DFT results

compound; system; theory; remark; log10(net TOF / s⁻¹) at 150 °C, without competing reactions; log10(net TOF / s⁻¹) at 250 °C, without competing reactions; log10(net TOF / s⁻¹) at 350 °C, without competing reactions
bare Ru(0001); "reaction Hf(NMe2)4 → Hf(NMe2)3* + NMe2* (Hf(NMe2)4 = tetrakis(dimethylamido)hafnium) at a full inhibitor layer of 1,2,4-triazole (bound by triazole → C2H3N3*; 3.8 per nm²), 1.57 nm² cell, gas at 10 Pa"; transition-state theory on r2SCAN+rVV10; "not checked against measurements; an unconfirmed saddle; the inhibitors move aside, over an unknown barrier; the product can fall back, so it assumes a further step that takes 1 s; with estimated vibrations"; -16.5; -17.2; -17.6